DFT results

When the etch step (*Si)Si(OH)3 + HCl(g) → *SiH + SiCl(OH)3(g) (HCl breaking the last Si-Si back bond) on hydrogen-terminated silicon (111) with one Si-H bond per top-layer atom (1.15 nm² supercell) is calculated with HSE06-D3(BJ)//r2SCAN+rVV10 with a ωB97M-V cluster correction (remark: not checked against measurements), the reactant adsorption energy (negative if bound) is -0.35 eV, the net energy change from isolated reactants to isolated products is -0.75 eV, the final-state energy relative to the separated reactants (products still adsorbed) is -1.07 eV and the E_des of the gaseous product is 0.32 eV. When the etch step (*O)3SiF + CF3(g) → (*O)2SiF• + *OCF3 (CF3• breaking the Si-O back bond, from the O side) on α-cristobalite SiO₂(101) with 4.9 × 10¹⁴ F atoms per cm² (surface unit cell of 1.63 nm²) is calculated with ωB97M-V//r2SCAN+rVV10 (remark: not checked against measurements), the adsorption energy before reaction (negative if bound) is -0.20 eV and the energy change of reaction from isolated reactants to product, best site found is 1.58 eV. We ran r2SCAN+rVV10 on the etch step *HfF4 + HCl(g) → *HfF4-Cl + H (on 1 O) (HCl splitting its H-Cl bond) on fluorinated (1̄11)-oriented slab of monoclinic HfO₂ with 18.3 × 10¹⁴ fluorine atoms per cm² (one Hf at the site coordinated before the step to O at 1.96, 1.98 and 2.22 Å and F at 2.01, 2.05, 2.14 and 2.34 Å, 1.31 nm² simulation cell) (remark: not checked against measurements; the surface is metastable, as it has a lower form) and found that its adsorption energy before reaction (negative if bound) is -0.40 eV and its reaction energy with the separated reactants as the zero of energy is 0.64 eV. We ran r2SCAN+rVV10 on the reaction NH2(g) + H* → NH3(g) (abstraction by a radical) at a surface Si atom at a step's edge on 4H-SiC(0001̄) with bilayer steps and an adsorbed H layer (surface cell area 2.62 nm²) (remark: not checked against measurements) and found that its adsorption energy before reaction (negative if bound) is -0.22 eV, its E(separated products) − E(separated reactants) is -0.92 eV, its reaction energy excluding product desorption (separated reactants to adsorbed products) is -1.16 eV and its ΔE_des of the gaseous product is 0.24 eV. When the reaction PH3(g) → PH2* + H* (dissociative adsorption) at the two atoms of one dimer (bare Ge and bare Ge) on otherwise hydrogen-covered germanium (001)-(2×1) surface (surface cell area 2.56 nm²) is calculated with HSE06-D3(BJ)//r2SCAN+rVV10 (remark: not checked against measurements), the adsorption energy before reaction (negative if bound) is -1.07 eV and the reaction energy with the separated reactants as the zero of energy, to the product is -1.80 eV. We ran ωB97M-V//r2SCAN+rVV10 on the reaction SiH4(g) + H* → SiH3* + H2(g) (exchange with a surface group; the molecule's H atom bonds to the surface group's H atom, and the rest of the molecule stays on the surface) at a surface N atom on H-covered GaN(000-1) (H on three top atoms in four, 1.05 nm² cell) (remark: not checked against measurements) and found that its adsorption energy before reaction (negative if bound) is -0.47 eV, its E(separated products) − E(separated reactants) is -0.31 eV, its reaction energy excluding product desorption (separated reactants to adsorbed products) is -0.43 eV and its ΔE_des of the gaseous product is 0.12 eV. When the reaction PH3(g) → PH2* + H* (dissociative adsorption; PH2 goes to the Ga atom and H to the P atom) at the two atoms of one dimer (bare Ga and bare P) on clean mixed-dimer GaP(001)-(2×4) surface (surface cell area 2.36 nm²) is calculated with rev-vdW-DF2//r2SCAN+rVV10 (remark: not checked against measurements), the adsorption energy before reaction (negative if bound) is -0.58 eV and the reaction energy with the separated reactants as the zero of energy, to the product is -0.81 eV. When the reaction O-H* + SiMe3(NMe2) → O-SiMe3* + HNMe2 (first ligand exchange) on Si0.5Ge0.5(100), with OH on each dimer's Si and H on its Ge, on alternate sides of the row (surface cell area 1.22 nm²) is calculated with ωB97M-V//r2SCAN+rVV10 with a CCSD(T) cluster correction (remark: not checked against measurements; one random arrangement of the alloy), the adsorption energy before reaction (negative if bound) is -0.80 eV, the E(separated products) − E(separated reactants) is -1.06 eV, the reaction energy excluding product desorption (separated reactants to adsorbed products) is -1.40 eV and the ΔE_des of the gaseous product is 0.34 eV. When the etch step (*N)2(*NH)Si(OH) + HF(g) → (*N)(*NH)SiF(OH) + *NH (HF breaking the Si-N back bond (to *N)) on β-Si3N4(0001) with 6.0 NH2 and 6.0 NH per nm² (1.50 nm² cell) is calculated with HSE06-D3(BJ)//r2SCAN+rVV10 with a ωB97M-V cluster correction (remark: not checked against measurements), the reactant adsorption energy (negative if bound) is -0.68 eV and the product energy minus the sum of the isolated reactant energies is 0.16 eV.